- the aqueous cleavage of the Si-Si bond of Si(OSiH3)(SiH3)2-SiH3 (a cluster model of silicon under its native oxide) by water, 3 further explicit waters, in pure water, an alternative to the lowest path found, associative path: r2SCAN-D4/SMD//B3LYP-D4 (remark: this method missed its lab check) Δ‡G at 25 °C (greatest increase from the reactants or any preceding local minimum) 113.9 kJ mol⁻¹
- B segregant at the Ti-terminated Ru(0001)/TiN(111) coincidence interface, area per solute 1.01 nm², supercell with 16:13 surface cells, rotation angle 13.9°, in-plane strains in TiN of 0.3% and 0.3%: DFT-r2SCAN (remark: this method missed its lab check; an idealized interface, with no sites tried inside the TiN; the conductor would break within itself first) Rice-Wang change in work of separation per solute atom, solute on the TiN fracture surface (negative if embrittling) 0.83 eV, change in ideal work of separation per unit area on solute segregation, solute remaining on the TiN surface 0.13 J/m²
- Ti segregated at the Σ5 (310)[001] symmetric tilt grain boundary in fcc Al, areal solute density 1/1.01 nm⁻²: DFT-PBEsol (remark: the same calculation in r2SCAN missed its lab check; may depend on the cell's size) solute segregation energy to the lowest-energy site from a substitutional site in bulk Al (negative if bound) 0.06 eV
- bimolecular gas-phase addition step BH3 + RuO4 → RuH(O)3(BH2O): ωB97X-D3(BJ) (remark: a species has a lower, rearranged form) B···H separation in the product after cleavage of this bond 2.38 angstrom, Mayer's bond order for the ruptured boron-hydrogen bond in the reaction product 0.00, length of the newly formed Ru–H bond in the product 1.58 angstrom, Ru–H Mayer bond order in the product (new bond) 0.85, length of the newly formed B–O bond in the product 1.34 angstrom, B–O Mayer bond order in the product (new bond) 1.28
- CC(O)CHC(CF2)O_ads on copper (111): r2SCAN+rVV10//rev-vdW-DF2 (remark: the same calculation in rev-vdW-DF2 missed its lab check) formation energy relative to CH4(g), H2O(g), HF(g) and H2(g) 11.11 eV
- β-Si3N4(0001) with 6.0 × 10¹⁴ cm⁻² OH and 6.0 × 10¹⁴ cm⁻² NH, reaction O-[C3H9Si]* + Hf(NMe2)4 → O-Hf(NMe2)3* + [C3H9Si]NMe2 (Hf(NMe2)4 = tetrakis(dimethylamido)hafnium) at a full inhibitor layer of (dimethylamino)trimethylsilane (bound by SiMe3(NMe2) + H* → SiC3H9* + C2H7N; 2.0 per nm²), less one molecule per cell,, 10 Pa gas pressure, 1.50 nm² cell: transition-state theory on optB88-vdW//r2SCAN+rVV10 (remark: not checked against measurements; an unconfirmed saddle; the slab has a lower form; with estimated vibrations) decadic logarithm of the rate coefficient in s⁻¹ for reaction out of the adsorbed state at 250 °C -12.5
- aqueous conversion of [Ni(H3SiO4)(OH)(H2O)4] (octahedral, triplet, ligand bound by 1 O, protonated at O ×3) to [Ni(H3SiO4)(OH)(H2O)3] (square pyramidal, triplet, ligand bound by 1 O, protonated at O ×3), balanced by liquid water; ligand, in any protonation state: silicate: PBE0-D3(BJ)/SMD//B3LYP-D4 with no outer waters (remark: not checked against measurements) standard Gibbs energy change (ΔG°, 25 °C) 15.9 kJ mol⁻¹
- gas-phase reaction GeMe3(OSiMe3) → GeMe3 + OSiMe3: a collision-limit estimate on ωB97M-V//PBE0-D3(BJ) (remark: not checked against measurements) log10 of an upper bound on the high-pressure rate constant in s⁻¹ at 200 °C -31.6, log10 of an upper bound on the high-pressure rate constant in s⁻¹ at 300 °C -22.6, log10 of an upper bound on the high-pressure rate constant in s⁻¹ at 400 °C -16.4
- aqueous [Ce(OH)4(H2O)2] complex, singlet state, distorted octahedral geometry: ωB97M-V/SMD//B3LYP-D4 with no outer waters Ce–OH Wiberg bond index (min) 0.96, largest Ce–hydroxide Wiberg bond order 1.00, Ce–O(H2O) WBI 0.28
- gas-phase electron-impact dissociative ionization C4F10 + e⁻ → F⁺ + CF3CFCF2CF3 + 2e⁻, parent molecule: decafluorobutane: ωB97M-V//ωB97X-D3(BJ) Eth (thermochemical, 0 K) 22.34 eV
- F on O's site in amorphous In-Ga-Zn oxide (In:Ga:Zn = 3:1:2), at an O site originally bonded to Ga at 1.80 Å, In at 2.07 Å, In at 2.24 Å: DFT-r2SCAN (remark: a learned potential made the glass; not checked against measurements; one site in one model) reaction energy for filling the oxygen vacancy with ½F2 (charge state 0 → +1, Fermi level at the CBM, negative if favorable) -4.76 eV, reaction energy for filling the oxygen vacancy with ½F2 (charge state +2 → +1, Fermi level at the CBM, negative if favorable) -4.13 eV
- Si2H6* → SiH3SiH2* + H* on the Mo/Si-terminated (110) surface of tetragonal MoSi2: rev-vdW-DF2 (remark: not checked against measurements; an adsorbate has partly split) energy change of the surface reaction, each species adsorbed on its own -0.30 eV
- Ru (P63/mmc), step along [-12-10] (that of faces tilted towards (0001)) on the (10-11) surface, unreconstructed, terrace ending in a close pair of planes, one layer high, from the vicinal (10-12) surface with terraces 6.0 Å wide, second lowest-energy edge termination in PBEsol, whose least coordinated atom is Ru with 7 neighbours: DFT-PBEsol (remark: the same calculation in r2SCAN+rVV10 missed its lab check; depends on the convention for the terraces' area, here their perpendicular projection) formation energy per step-edge period 474 meV, formation energy per unit length of step edge 176.5 meV/Å
- interstitial H in non-crystalline In-Ga oxide of metal ratio In:Ga = 1:1, average over sites: DFT-r2SCAN (remark: a learned potential made the glass; not checked against measurements; leaves out levels buried in the valence band, so may be too shallow; some of its traps are shallow in r2SCAN, and may ionise in a larger cell) filled Kohn-Sham defect level relative to the conduction band minimum (charge -1, as a hydroxyl beside two trapped electrons) -0.48 eV
- ferroelectric orthorhombic (Pca2_1) HfO2 with 3.12% uncompensated oxygen vacancies (per O site), (001)-oriented film, 0% biaxial strain, Hf32O62 supercell: DFT (LDA) (remark: not checked against measurements) mean strain-clamped static permittivity, electronic plus ionic 21.4, out-of-plane static relative permittivity of the film, strain-clamped 21.1, mean optical dielectric constant 5.58, static dielectric constant along the long a axis at fixed strain 19.5, constant-strain static dielectric constant, b-axis component 23.7, εcc(0) at fixed strain, c being the polar axis 21.1
- wurtzite AlN with Ga on 8.33% of the cation sites and Gd on 8.33% of the cation sites, stress-free, one quasi-random Al40Ga4Gd4N48 cell, single domain: DFT-HSE06 (remark: not checked against measurements) e33 piezoelectric coefficient 1.50 C/m², e31 piezoelectric coefficient -0.57 C/m², e15 piezoelectric coefficient -0.37 C/m², piezoelectric modulus e31,f of a laterally clamped film -1.08 C/m²